First-principles data

HSE06 predicts that Y$_3$Sb$_2$Se (space group C2/m) has a calculated band gap of 0.00 eV.
HSE06 predicts that AlW (space group Pm$\bar{3}$m) has a calculated band gap of 0.00 eV.
M06-2X gives Ge$_3$SiO$_8$ (space group R$\bar{3}$) (at the lattice parameters of Sn$_3$SiO$_8$) a calculated band gap of 4.90 eV.
LDA predicts that NaO (space group P-6m2) has a calculated band gap of 1.46 eV.
r²SCAN predicts that Th2N2Se (space group P-3m1) (+1% uniaxial strain along [1-100]) has a calculated band gap of 1.71 eV.
B1WC predicts that chalcopyrite beryllium silicon nitride has a calculated band gap of 4.76 eV.
r²SCAN predicts that MoTiCN (space group P4mm) has a calculated band gap of 0.00 eV.
r²SCAN gives LiNa$_3$H$_4$S$_4$ (space group P1) a calculated band gap of 3.80 eV.